Computed values

Na2GeO3 in Cmc21 | DFT (r2SCAN) | largest coupling of a longitudinal thickness vibration 12.8 % | largest longitudinal piezoelectric strain coefficient 14.3 pC/N | largest longitudinal piezoelectric stress coefficient 0.92 C/m² | largest transverse coefficient e31,f of a clamped film 0.64 C/m² | largest longitudinal piezoelectric voltage coefficient 176.6 mV m/N | largest harvesting figure e31,f²/ε 5.4 GPa
sodium gold phosphide Na2AuP in Cmcm | hybrid DFT (HSE06) | computed least direct gap 0.81 eV | density 5.25 g/cm³ | energy above competing phases 7 meV/atom
silver osmium oxide AgOsO3 in Fd-3m | DFT (r2SCAN) | density 8.73 g/cm³ | energy above competing phases 49 meV/atom | cohesive energy 4.70 eV/atom | states at Fermi level 0.06 per eV per atom
Ce2ON2 in P-3m1 | DFT (r2SCAN) | bulk modulus 147 GPa
Cd3TeO6 in P21/c | r2SCAN+rVV10 | electron effective mass 0.22 m_e
KCuO in Pnma | hybrid DFT (HSE06) | magnetic moment 0.00 μB/atom
KGe2SbTe4 in R-3m | r2SCAN+rVV10 (remark: without LO-TO splitting) | highest zone-center phonon 175 cm-1
Cs2Y2W3O13 in P63/mmc | HSE06, on the structure from r2SCAN | electronic permittivity in HSE06 2.75
Ni2AsPo2 in P63/mmc | r2SCAN+rVV10 | formation energy -0.15 eV/atom
magnesium titanium nitride MgTi3N4 in Pm-3m | DFT (r2SCAN) | ratio of the second-greatest to the greatest of the three principal plasma energies 1 | mean ε2 of the transitions between bands from 800 to 2500 nm 4.2 | mean absorption of a small sphere in water from 700 to 1350 nm 21.2 μm² per μm³ | mean absorption of a small sphere in water from 400 to 700 nm 13.1 μm² per μm³
barium hafnium tin oxide Ba7HfSn6O21 in R-3m | DFT (r2SCAN) | electron effective mass 0.28 m_e
kesterite-type Cu2ZnGeSe4, gap: HSE06, wavelength: 954, thickness: 500 | r2SCAN with independent particles and HSE06's gap, at 954 nm | refractive index at 954 nm 3.43 | birefringence at 954 nm 0.053
Cu2CdSiSe4 in Pmn21 | r2SCAN+rVV10 | density 5.48 g/cm³ | energy above competing phases -1 meV/atom | cohesive energy 3.61 eV/atom
H8Si7O3F6 in P1 | r2SCAN+rVV10 | formation energy -1.61 eV/atom
YSbO3 in P21/c | hybrid DFT (HSE06) | computed band gap 3.05 eV
Li4ScSeBr5 in C2/m | DFT (r2SCAN) | magnetic moment 0.00 μB/atom